Simulation summary

At the DFT-PBEsol level, Hf substituting for Ca in Ba2SrCa (space group Cm) (1 in 9) (remark: doubtful: a missing or small moment may come from starting with too little spin, or none) shows a substitution energy of 2.7 eV. At the optB88-vdW level, a Hf-on-Sn substitution (Hf_Sn) in stannite-type CZTSe (1 out of 5) (remark: doubtful: it includes the strain energy of another functional's geometry) shows a substitution energy of -1.9 eV. At the DFT-PBEsol level, an Al-on-Mn substitution (Al_Mn) in Ga4Mn (space group Im-3m) (1 out of 8) shows a substitution energy of 3.0 eV. According to DFT-HSE06, a Zn-on-Ni substitution (Zn_Ni) in Al4Ni2Mn (space group R-3m) (1 out of 8) (remark: doubtful: it includes the strain energy of another functional's geometry) has a substitution energy of 2.5 eV. At the DFT-HSE06 level, Re substituting for Pt in Pt3In2 (space group P63/mmc) (1 in 24) shows a substitution energy of 3.3 eV. At the N12 level, a Tl-on-Cs substitution (Tl_Cs) in Hg3Cs2I8 (space group P1) (1 out of 4) (remark: doubtful: it includes the strain energy of another functional's geometry) shows a substitution energy of 1.9 eV. At the DFT-HSE06 level, an Au-on-Cd substitution (Au_Cd) in zincblende cadmium selenide (1 out of 16) (remark: doubtful: it includes the strain energy of another functional's geometry) shows a substitution energy of 2.7 eV. At the DFT-HSE06 level, a Zn-on-Cu substitution (Zn_Cu) in CuNaKAs (space group P21/m) (1 out of 8) (remark: doubtful: it includes the strain energy of another functional's geometry) shows a substitution energy of 0.9 eV.